HISS predicts that interstitial Pt in α-Al2O3 in R-3c (net spin 0 μB at charge 0 and 1 μB at charge -1, in a metastable form at charge 0) (remark: one charge is never the lowest (negative U); one vibration describes it poorly; such values missed their lab check) has a S_HR in charge state 0, from the geometry of charge state -1 of 59, an effective vibrational energy ħΩ of the charge 0 state along the 0/-1 configuration coordinate of 23 meV, an effective vibrational energy ħΩ of the charge -1 state along the 0/-1 configuration coordinate of 26 meV and an emission FWHM at 0 K for hole capture in charge state -1 of 0.55 eV. HSE06 gives a tellurium-on-oxygen substitution (TeO) in bixbyite indium oxide (total magnetization (μB): 1 for q = +3, 0 for q = +2, metastable minimum for q = +3) (remark: it has rearranged away from the named sites; one charge is never the lowest (negative U); one vibration describes it poorly; such values missed their lab check) a S_HR in charge state +3, from the geometry of charge state +2 of 52, an effective vibrational energy ħΩ of the charge +3 state along the +3/+2 configuration coordinate of 14 meV, a S_HR in charge state +2, from the geometry of charge state +3 of 82, an effective vibrational energy ħΩ of the charge +2 state along the +3/+2 configuration coordinate of 11 meV and an emission bandwidth at 0 K for electron capture by a center of charge +3 of 0.35 eV.